DFT results

1. Nb4AlB(101) in P4/mcc, no. 124, 5.8-Å-thick slab: DFT (r2SCAN) theoretical band gap 0.00 eV
2. HfSb2 (hafnium diantimonide) in I4/mcm, no. 140, (101) surface, 4.5-Å-thick slab: hybrid DFT (HSE06) theoretical band gap 0.00 eV
3. Ta4AuSiC2 in P-6m2, no. 187: MACE-MPA-0 (machine-learned potential) shear modulus (Hill average) 88.30 GPa, Young's modulus (Hill average) 231.9 GPa, elastic constant C11 338.2 GPa, elastic constant C12 149.6 GPa, elastic constant C13 154.1 GPa, elastic constant C33 274.9 GPa
4. KInTe2(100) in I4/mcm, no. 140, 12.8-Å-thick slab: PBEsol+D3 (remark: doubtful: it includes the strain energy of another functional's geometry) surface energy 0.39 J/m2
5. WC-type zirconium monotelluride, P-on-Te substitution, 1 out of 18: DFT (r2SCAN) lattice constant a 3.794 Å, lattice constant c 3.847 Å, mean distance from the doped site to its 6 nearest neighbours 2.761 Å, change in volume per atom -1.138 %
6. Ta2CN(11-20) in P-6m2, no. 187, 4.5-Å-thick slab: hybrid DFT (HSE06) theoretical band gap 0.00 eV
7. TaW3S7Se in Pm, no. 6: GFN1-xTB (tight binding) density of states within about 0.4 eV of the Fermi level 0.410 states/eV per atom
8. LaScO3 (lanthanum scandate) in P-6m2, no. 187: MACE-MPA-0 (machine-learned potential) elastic constant C44 23.21 GPa, Poisson's ratio (Hill average) 0.349, longitudinal speed of sound in a polycrystal 6.284 km/s, transverse speed of sound in a polycrystal 3.025 km/s, elastic Debye temperature 380.4 K